B3LYP-D4/C-PCM with no outer waters run on [WO(C2H2O3)(OH)2(H2O)] in aqueous solution, distorted octahedral, singlet, ligand bound by 1 alcohol O and 1 carboxyl O; ligand, in any protonation state: glycolate finished: length of the O–H bond to the most positive H atom = 0.971 Å, ZPE correction = 261.8 kJ mol⁻¹, CN(W) = 6
B3LYP-D4/C-PCM with no outer waters run on aqueous [WO2(HPO4)(OH)(H2O)2]⁻, distorted octahedral, singlet, ligand bound by 1 phosphoryl O, protonated at phosphoryl O; ligand, in any protonation state: phosphate finished: length of the O–H bond to the most positive H atom = 0.973 Å, ZPE correction = 256.4 kJ mol⁻¹, CN(W) = 6
B3LYP-D4/C-PCM with no outer waters run on [SnCl2(OH)2]²⁻ anion in water, singlet, see-saw structure finished: length of the O–H bond to the most positive H atom = 0.972 Å, ZPE correction = 67.2 kJ mol⁻¹, CN(Sn) = 4
B3LYP-D4/C-PCM with no outer waters run on aqueous [Ce(C3H3O4)(H2O)7]²⁺, capped square antiprismatic, doublet, ligand bound by 2 carboxyl O, protonated at carboxyl O; ligand, in any protonation state: malonate finished: length of the O–H bond to the most positive H atom = 0.971 Å, ZPE correction = 609.3 kJ mol⁻¹, CN(Ce) = 9
B3LYP-D4/C-PCM with no outer waters run on [MoCl3(OH)(H2O)2]⁻(aq), octahedral, spin multiplicity 4 finished: length of the O–H bond to the most positive H atom = 0.972 Å, ZPE correction = 169.5 kJ mol⁻¹, CN(Mo) = 6
B3LYP-D4/C-PCM with no outer waters run on aqueous [Fe(C3H4N2)(H2O)5]³⁺, octahedral, sextet, ligand bound by 1 ring N, protonated at ring N; ligand, in any protonation state: imidazole finished: length of the O–H bond to the most positive H atom = 0.974 Å, ZPE correction = 518.4 kJ mol⁻¹, CN(Fe) = 6
B3LYP-D4/C-PCM with no outer waters run on [VOF(OH)2] in aqueous solution, tetrahedrally coordinated, S = 0 state finished: length of the O–H bond to the most positive H atom = 0.975 Å, ZPE correction = 84.1 kJ mol⁻¹, CN(V) = 4
B3LYP-D4/C-PCM with no outer waters run on aqueous [Cd(NH2OH)(OH)(H2O)4]⁺, octahedral, singlet, ligand bound by 1 amine N, protonated at O on N; ligand, in any protonation state: hydroxylamine finished: length of the O–H bond to the most positive H atom = 0.971 Å, ZPE correction = 392.0 kJ mol⁻¹, CN(Cd) = 6
B3LYP-D4/C-PCM with no outer waters run on [Fe(NH3)4(H2O)2]3+ cation in aqueous media, octahedral, spin multiplicity 6 finished: length of the O–H bond to the most positive H atom = 0.974 Å, ZPE correction = 532.0 kJ mol⁻¹, CN(Fe) = 6
B3LYP-D4/C-PCM with no outer waters run on aqueous [Ru(NO3)3(H2O)3], octahedral, doublet, ligand bound by 3 O; ligand, in any protonation state: nitrate finished: length of the O–H bond to the most positive H atom = 0.974 Å, ZPE correction = 332.4 kJ mol⁻¹, CN(Ru) = 6
B3LYP-D4/C-PCM with no outer waters run on [Mn(OH)4(H2O)2]⁻(aq), octahedron, 2S+1 = 5 (remark: a structure keeps a stray imaginary mode) finished: length of the O–H bond to the most positive H atom = 0.970 Å, ZPE correction = 256.8 kJ mol⁻¹, CN(Mn) = 6
B3LYP-D4/C-PCM with no outer waters run on [MnO3(OH)]⁻(aq), tetrahedral, doublet finished: length of the O–H bond to the most positive H atom = 0.973 Å, ZPE correction = 58.7 kJ mol⁻¹, CN(Mn) = 4
B3LYP-D4/C-PCM with no outer waters run on [Ge(H3SiO4)(OH)4]⁻(aq), trigonal bipyramidal, singlet, ligand bound by 1 O, protonated at O ×3; ligand, in any protonation state: silicate finished: length of the O–H bond to the most positive H atom = 0.968 Å, ZPE correction = 271.5 kJ mol⁻¹, CN(Ge) = 5
B3LYP-D4/C-PCM with no outer waters run on [Te(C6H5O7)(OH)4]⁻(aq), octahedral, singlet, ligand bound by 1 alcohol O and 1 carboxyl O, protonated at carboxyl O; ligand, in any protonation state: citrate finished: length of the O–H bond to the most positive H atom = 0.976 Å, ZPE correction = 451.9 kJ mol⁻¹, CN(Te) = 6
B3LYP-D4/C-PCM with no outer waters run on aqueous [MoO2(O2)(H2O)2], roughly trigonal prismatic, singlet, ligand bound by 2 O; ligand, in any protonation state: peroxide finished: length of the O–H bond to the most positive H atom = 0.974 Å, ZPE correction = 166.3 kJ mol⁻¹, CN(Mo) = 6
B3LYP-D4/C-PCM with no outer waters run on [Hg(OH)2(H2O)] in aqueous solution, T-shaped, singlet finished: length of the O–H bond to the most positive H atom = 0.970 Å, ZPE correction = 125.4 kJ mol⁻¹, CN(Hg) = 3